DFT results

Ru-doped 2H-WS2 (P63/mmc) with 4.17% of W sites substituted (7.7×10²⁰ cm⁻³), 3D bulk layered phase, charge-neutral ordered dopants, undoped r2SCAN+rVV10 cell, mm2 dopant site, no spin-orbit by LAK on r2SCAN+rVV10 geometries (remark: not checked against measurements; another form is close in energy, and other methods may prefer it) → energy of the conduction-band valley at fractional position 0.25 along the K→H line relative to the conduction-band minimum, undoped host 0.164 eV, shift on doping of the conduction valley located 0.25 of the way from K to H relative to the conduction band minimum -0.048 eV
Cl-doped 2H-WSe2 (P63/mmc) with 1% of Se sites substituted (3.2×10²⁰ cm⁻³), layered bulk, periodic dopants (q = 0), undoped r2SCAN+rVV10 cell, w/o SOC by TASK on r2SCAN+rVV10 geometries (remark: not checked against measurements) → energy of the conduction-band valley at fractional position 0.25 along the K→H line relative to the conduction-band minimum, undoped host 0.186 eV, shift on doping of the conduction valley located 0.25 of the way from K to H relative to the conduction band minimum -0.005 eV, energy separation of the K valence valley below the VBM in the pristine host 0.222 eV, Δ depth of the K valence valley below the valence band edge, doped vs. undoped -0.005 eV
Sn-doped 2H-MoSe2 (P63/mmc) with 4.17% of Mo sites substituted (6.7×10²⁰ cm⁻³), layered bulk, periodic dopants (q = 0), undoped r2SCAN+rVV10 cell, w/o SOC by TASK on r2SCAN+rVV10 geometries (remark: not checked against measurements) → energy of the conduction-band valley at fractional position 0.25 along the K→H line relative to the conduction-band minimum, undoped host 0.032 eV, energy separation of the K valence valley below the VBM in the pristine host 0.330 eV